Computed values

| compound | space group | method | result |
|---|---|---|---|
| Co$_5$NiGa$_6$ | Cmmm | r2SCAN meta-GGA | Co-3d N(E$_F$) per eV per Co atom 0.34; Ni-3d N(E$_F$) per eV per Ni atom 0.22; Ga-4s N(E$_F$) per eV per Ga atom 0.015; Ga-4p N(E$_F$) per eV per Ga atom 0.11 |
| La$_7$Pd$_5$In$_6$Ge$_3$ | P$\bar{6}$ | r2SCAN meta-GGA | La-5d N(E$_F$) per eV per La atom 0.78; La-4f N(E$_F$) per eV per La atom 0.073; Pd-4d N(E$_F$) per eV per Pd atom 0.14; In-5s N(E$_F$) per eV per In atom 0.031; In-5p N(E$_F$) per eV per In atom 0.48; Ge-4s N(E$_F$) per eV per Ge atom 0.010 |
| Mg$_4$Rh$_3$Cu | I4/mmm | r2SCAN meta-GGA | Rh-4d N(E$_F$) per eV per Rh atom 0.36; Cu-3d N(E$_F$) per eV per Cu atom 0.043 |
| NaRu$_2$P$_2$ | I4/mmm | r2SCAN meta-GGA | Ru-4d N(E$_F$) per eV per Ru atom 0.70; P-3p N(E$_F$) per eV per P atom 0.22 |
| Ag3Al4 | I4mm | r2SCAN meta-GGA | Ag-4d N(E$_F$) per eV per Ag atom 0.057; Al-3p N(E$_F$) per eV per Al atom 0.28 |
| Sc2Mn4Al3C3 | C2/c | r2SCAN meta-GGA | Sc-3d N(E$_F$) per eV per Sc atom 0.43; Mn-3d N(E$_F$) per eV per Mn atom 0.62; Al-3p N(E$_F$) per eV per Al atom 0.14; C-2p N(E$_F$) per eV per C atom 0.12 |
| Pt2InSn | Pmmn | r2SCAN meta-GGA | Pt-5d N(E$_F$) per eV per Pt atom 0.19; In-5s N(E$_F$) per eV per In atom 0.070; In-5p N(E$_F$) per eV per In atom 0.33; Sn-5s N(E$_F$) per eV per Sn atom 0.068; Sn-5p N(E$_F$) per eV per Sn atom 0.40 |
| CaY5 | P-62m | r2SCAN meta-GGA | Ca-3d N(E$_F$) per eV per Ca atom 0.24; Y-4d N(E$_F$) per eV per Y atom 0.64 |
| ordered Hf$_{0.5}$Zr$_{1.5}$Ni | Fmm2 | r2SCAN meta-GGA | Hf-5d N(E$_F$) per eV per Hf atom 0.93; Zr-4d N(E$_F$) per eV per Zr atom 0.86; Ni-3d N(E$_F$) per eV per Ni atom 0.34 |
| LaYRu$_2$Zn | Imm2 | r2SCAN meta-GGA | La-5d N(E$_F$) per eV per La atom 0.29; La-4f N(E$_F$) per eV per La atom 0.056; Y-4d N(E$_F$) per eV per Y atom 0.30; Ru-4d N(E$_F$) per eV per Ru atom 0.73; Zn-3d N(E$_F$) per eV per Zn atom 0.018 |
| La$_3$CoZn | C2/m | r2SCAN meta-GGA | La-5d N(E$_F$) per eV per La atom 0.71; La-4f N(E$_F$) per eV per La atom 0.089; Co-3d N(E$_F$) per eV per Co atom 0.36; Zn-3d N(E$_F$) per eV per Zn atom 0.010 |
| SrRh6GeAs3 | P-6m2 | r2SCAN meta-GGA | Sr-4d N(E$_F$) per eV per Sr atom 0.19; Rh-4d N(E$_F$) per eV per Rh atom 0.57; Ge-4s N(E$_F$) per eV per Ge atom 0.037; Ge-4p N(E$_F$) per eV per Ge atom 0.14; As-4s N(E$_F$) per eV per As atom 0.032; As-4p N(E$_F$) per eV per As atom 0.25 |